First-principles data

compound & space group & system & method & remark & result \\
\hline
Ag$_6$InAl & R$\bar{3}$, #148 & - & MACE-MPA-0 (machine-learned potential) & - & isotropic shear modulus μ (Hill approximation) 16.10 GPa; E$_{VRH}$ 44.84 GPa; elastic stiffness constant C$_{11}$ 98.66 GPa; elastic stiffness constant C$_{12}$ 59.04 GPa; elastic stiffness constant C$_{13}$ 51.45 GPa; elastic stiffness constant C$_{33}$ 105.3 GPa \\
Fe$_2$Co$_5$Ge & Pbam, #55 & point defect Sb$_{Ge}$, sublattice concentration 1/4 & SevenNet-0 (machine-learned potential) & doubtful: it relaxed to a cell whose proportions differ from the given one's by over 8% & substitutional energy 0.80 eV \\
chalcopyrite CdSiAs$_2$ & I$\bar{4}$2d, #122 & - & PET-OMAD-S (machine-learned potential) & - & volume per atom 23.7 A^3/atom \\
Au2Cu2Sn & P4/mbm & neutral Sn vacancy, 30-atom cell & r²SCAN & - & N(E) within ~0.4 eV of E$_F$ 0.282 states/eV per atom \\
AgCu$_2$Sn$_4$ & R$\bar{3}$m, #166 & - & PET-MAD-S 1.6 (machine-learned potential) & - & E$_{form}$ 0.06 eV atom⁻¹ \\
Ga2Al2TeSe5 & P1 & - & HSE06 & doubtful & direction-averaged hole mass m$_h$ (harmonic mean) 0.508 m_e \\
(010)-oriented Na$_2$HgF$_4$ surface & C2/m, #12 & 5.1-Å-thick slab & HSE06 & - & calculated E$_{gap}$ 3.35 eV \\
Ru3RhPt2 & P3m1 & (11-20) surface, 4.1 Å film & r²SCAN & - & surface energy per unit area 2.76 J/m2 \\